Computed values

Hf₂SnS₄TeSe (Cm, monoclinic) | DFT (LDA) (remark: doubtful: it includes the strain energy of another functional's geometry) | energy of mixing from Hf2SnS4Se2 and Hf2SnS4Te2 in the Cm structure: -8.604 meV/atom